DFT results

Calculations on hexagonal Li₆WAs₄ (space group No. 186) with r²SCAN yield a calculated SOC-corrected minimum direct gap of 1.37 eV.
With r2SCAN+rVV10, we obtain for monoclinic CsRe₃Se₄Br₂ (space group No. 14) a calculated SOC-corrected minimum direct gap of 1.69 eV.
With r2SCAN+rVV10, we obtain for RbKGeI4 (space group I4mm) a calculated SOC-corrected minimum direct gap of 0.82 eV.
Calculations on LiScTeS4 (space group Imma) with r²SCAN yield a calculated SOC-corrected minimum direct gap of 1.41 eV.
Calculations on tetragonal Al₂SnSe₄ (space group No. 87) with r2SCAN+rVV10 yield a calculated SOC-corrected minimum direct gap of 0.97 eV.
With r2SCAN+rVV10, we obtain for triclinic C₁₂H₂₆N₈O₁₀Pt (space group No. 2) a calculated SOC-corrected minimum direct gap of 3.12 eV.
Calculations on monoclinic Ca₂ScTaO₆ (space group No. 11) with r²SCAN yield a calculated SOC-corrected minimum direct gap of 3.87 eV.
Calculations on monoclinic Tl₃PaGe₂Te₆ (space group No. 12) with r2SCAN+rVV10 yield a calculated SOC-corrected minimum direct gap of 0.71 eV.
Calculations on orthorhombic PbLuAuS₃ (space group No. 63) with r²SCAN yield a calculated SOC-corrected minimum direct gap of 1.56 eV.
Calculations on monoclinic TiICl₃ (space group No. 11) with r2SCAN+rVV10 yield a calculated SOC-corrected minimum direct gap of 2.03 eV.
With r2SCAN+rVV10, we obtain for monoclinic Sr₂LaPaAs₄ (space group No. 10) a calculated SOC-corrected minimum direct gap of 0.58 eV.
Calculations on monoclinic Cs₂BaHgBr₆ (space group No. 14) with r2SCAN+rVV10 yield a calculated SOC-corrected minimum direct gap of 2.95 eV.